With harmonic transition-state theory on optB88-vdW//rev-vdW-DF2, we obtain for dissociation of adsorbed SiH$_2$OC(CF$_3$)(CHC(CF$_3$)(O)) into adsorbed SiHOC(CF$_3$)(CHC(CF$_3$)(O)) and an adsorbed H atom on the (0001) surface of Ru (remark: the same calculation in rev-vdW-DF2 missed its lab check on barriers) a log10 of the backward rate constant in s⁻¹ (300 °C, per site at unit coverages) of 12.2.

Calculations on TeHCl⁻(g) → TeH⁻(g) + Cl(g) with ωB97M-V//ωB97X-D3(BJ) (remark: not checked against measurements) yield a dissociation energy at 0 K of 2.20 eV.

Calculations on an O atom (bonded to 2 In, 1 Ga and 1 Zn; to 1 In, 1 Ga and 1 Zn without the defect; 2.95 Å from the defect) at an O vacancy holding one H (charge -1; as H on metal; the missing O was bonded to 1 In, 1 Ga and 2 Zn; nearest metals In at 1.8 Å, Zn at 2.0 Å, Zn at 2.3 Å, Ga at 2.7 Å and Ga at 3.5 Å) in amorphous indium gallium zinc oxide with an atomic ratio of In:Ga:Zn = 2:1:1 with HSE06 on r²SCAN geometries (remark: such values missed their lab check; a learned potential made the glass; it may ionize in a larger cell; metals trap two of the electrons, and in HSE06 such forms are almost never as stable as charge +1) yield a quadrupole coupling C_Q of ¹⁷O of 3.05 MHz.

Calculations on one K atom on a perfect, vacancy-free 1T-PtS$_2$ ML sheet (freestanding) (at its adsorption site) with r²SCAN+rVV10 (remark: the spin state depends on the k-mesh) yield a Hirshfeld moment of K of 0.03 μB and a net spin moment of 1 μB.